crystal  case  theory  average Si-Cu distance in the surface bonds [Å]  average Cl-Cu distance in the surface bonds [Å]  mean Q_Bader of a molecule's largest adsorbed fragment [e]  supercell dipole moment change from the uninhibited surface, positive when the positive end points to the vacuum [e Å]
Cu(111) (clean surface)  full inhibitor layer of trichloro(propyl)silane (bound by Si(nPr)Cl3 → SiC3H7Cl2* + Cl*), 1.48 nm² cell, 2.0 molecules per nm²  r2SCAN+rVV10  2.43  2.62  -0.13  0.34